Computed values

adsorbed SiH₃ on the Ni-terminated δ-phase Ni₂Si(100) slab (lattice parameters b < a < c) with a preadsorbed CO coverage of 5.7 nm⁻² (1.05 nm² cell) was studied in rev-vdW-DF2 (remark: the layer rearranges into a higher form than its reference, and a lower one may exist), where its q_Bader(ads) equals 0.16 e, its ΔΦ (after minus before adsorption) equals -0.12 eV and its top harmonic vibrational frequency of the adsorbed species equals 2150 cm⁻¹.
Within r2SCAN+rVV10, Si₂H₆ on anatase TiO₂(101) after fluorination to 5.2 terminal and 5.2 bridging F per nm² (coverage 0.86 per nm², intact) (remark: at best metastable, as a reacted form is lower in r2SCAN+rVV10; some Bader basins are ill defined) is found to have a total Bader charge summed over the adsorbate atoms, net of nuclear charge of 0.04 e.
SiHCl₂ adsorbed on (112)-oriented, Si-terminated tetragonal WSi₂ after prior adsorption of 12.9 O atoms/nm² (1.24 nm² cell) was studied in rev-vdW-DF2 (remark: the surface itself rearranges; may include a further rebuilding of the surface), where its q_Bader(ads) equals -0.27 e, its ΔΦ (after minus before adsorption) equals -0.11 eV and its top harmonic vibrational frequency of the adsorbed species equals 2183 cm⁻¹.
Within rev-vdW-DF2, MoOCl3 adsorbed on Si-terminated Mo3Si(110) precovered with 17.7 Si per nm² (1.35 nm² cell) (remark: the surface itself rearranges; an adsorbed state may be short-lived; the search may have missed a lower arrangement of the layer) is found to have a q_Bader(ads) of -2.40 e, a ΔΦ (after minus before adsorption) of 0.61 eV and a top harmonic vibrational frequency of the adsorbed species of 588 cm⁻¹.